First-principles data

Compound, Symmetry, Method, Formation energy [eV/atom]
La₃Al₄Si₆, #164, r2SCAN, -0.52
YTiPd, #129, r2SCAN, -0.48
Li₃Sc₅S₈, #166, r2SCAN, -2.06
Y₅Ga₂Sb₂, #64, r2SCAN+rVV10, -1.02
Y₂MgPd₂, #127, r2SCAN, -0.78
Mn₈Ir, #139, r2SCAN, -0.14
Zr₃Bi₂Sb, #63, r2SCAN+rVV10, -0.63
Sc₃IrSi₃, #62, r2SCAN, -1.04
TbNb₂Fe₉, #166, r2SCAN, -0.02
TaPd₅, #65, r2SCAN, -0.40
ScGeSi, #63, r2SCAN, -0.55
Ba₂NbVO₆, #139, r2SCAN, -3.13